First-principles data

GaFeMn in I4mm, (110) slab, 3.7 Å film | DFT-r2SCAN (remark: doubtful) | surface energy 1.46 J/m^2
ordered Cd0.4Hg0.6S0.2Te0.8 in Cm, (010) slab, 9.0 Å film | r2SCAN+D4 (remark: doubtful: it includes the strain energy of another functional's geometry) | surface energy 0.26 J/m^2
GaInNAs in R3m, (11-20) slab, 7.4 Å film | PET-OMat-S (machine-learned potential) | surface energy 0.21 J/m^2
iron disilicide in P4/mmm, (001) slab, 15.3 Å film | TM (remark: doubtful: it includes the strain energy of another functional's geometry) | surface energy 2.43 J/m^2
CoVAs in Pnma, (001) slab, 6.8 Å film | DFT (LDA) (remark: doubtful: it includes the strain energy of another functional's geometry) | surface energy 2.53 J/m^2
β-molybdenum digermanide, (100) slab, 8.2 Å film | DFT-HSE06 (remark: doubtful: it includes the strain energy of another functional's geometry) | surface energy 2.31 J/m^2
Al2ZnNi3 in P4/mmm, (110) slab, 8.1 Å film | r2SCAN+rVV10 | surface energy 1.98 J/m^2
Ni8Hf in I4/mmm, (100) slab, 7.6 Å film | PET-OMat-S (machine-learned potential) | surface energy 2.42 J/m^2
FeGaGe in Fddd, (010) surface, 4.3 Å film | PET-OMat-S (machine-learned potential) | surface energy 1.10 J/m^2
ordered In0.2Ga0.4Al0.4P in Cm, (010) slab, 5.9 Å film | r2SCAN+SOC (remark: doubtful: it includes the strain energy of another functional's geometry) | surface energy 0.96 J/m^2
MoTi2Sb in P4/mmm, (110) slab, 7.2 Å film | DFT-PBEsol | surface energy 1.46 J/m^2
GaPt2SrGe in P4/nmm, (100) slab, 4.3 Å film | TM (remark: doubtful: it includes the strain energy of another functional's geometry) | surface energy 1.10 J/m^2
MgS in P63mc, (10-10) surface, 6.9 Å film | DFT-PBEsol | surface energy 0.63 J/m^2
Hf2N2O in C2/m, (100) surface, 17.7 Å film | DFT-PBEsol | surface energy 1.77 J/m^2
Ru3B in Cmcm, (110) slab, 8.0 Å film | r2SCAN+D3(BJ)-ATM+SOC (remark: doubtful: it includes the strain energy of another functional's geometry) | surface energy 3.78 J/m^2
AgW6 in C2/m, (100) slab, 9.4 Å film | optB88-vdW (remark: doubtful: it includes the strain energy of another functional's geometry) | surface energy 3.43 J/m^2
Co2AlSi2 in P-3m1, (10-10) surface, 13.5 Å film | DFT (LDA) (remark: doubtful: it includes the strain energy of another functional's geometry) | surface energy 2.67 J/m^2
barium molybdate in P21/m, (001) slab, 7.5 Å film | DFT-PBEsol | surface energy 0.26 J/m^2
ScZrRuGa in P4mm, (110) surface, 4.6 Å film | DFT-PBEsol | surface energy 1.73 J/m^2
Pt2Te in P63/mmc, (0001) slab, 13.0 Å film | SevenNet-l3i5 (machine-learned potential) | surface energy 1.83 J/m^2
Ni3Co4 in P63/m, (0001) slab, 4.0 Å film | PET-OMat-S (machine-learned potential) | surface energy 2.01 J/m^2
ZnNdAsO in P4/nmm, (100) slab, 4.0 Å film | DFT-PBEsol | surface energy 0.80 J/m^2
Mn3Co in Fm-3m, (110) surface, 4.0 Å film | DFT-r2SCAN | surface energy 1.59 J/m^2
RuTiZr2N4 in P21/m, (010) slab, 8.0 Å film | DFT-HSE06 (remark: doubtful: it includes the strain energy of another functional's geometry) | surface energy 2.59 J/m^2